With DFT-PBEsol, we obtain for tetragonal Ba4ClSbTe2 (space group I4/mmm, No. 139) an elastic Debye temperature of 176.8 K.